Calculated properties

r2SCAN+U predicts that Mn3SiO8 [Pmc21, orthorhombic] has a net magnetic moment μ of 0.00 μB/atom.
HSE06 gives bismuth nickelate (BiNiO3) [R3, rhombohedral] (remark: the magnetic order is undecided) a net magnetic moment μ of 0.00 μB/atom.
r2SCAN gives ZnW2O5 [P21] a net magnetic moment μ of 0.00 μB/atom.
r2SCAN predicts that Zn3RuO5 [P63/mmc] (remark: the magnetic order is undecided) has a net magnetic moment μ of 0.20 μB/atom.
r2SCAN+rVV10 gives Zn2OTe [P21, monoclinic] a net magnetic moment μ of 0.00 μB/atom.
r2SCAN+rVV10 predicts that Ga2TeSe2 [I41md, tetragonal] has a net magnetic moment μ of 0.00 μB/atom.
PBEsol gives MgVN2 [R-3m, rhombohedral] (remark: the magnetic order is undecided) a net magnetic moment μ of 0.09 μB/atom.
r2SCAN gives YScF6 [Fm-3m] a net magnetic moment μ of 0.00 μB/atom.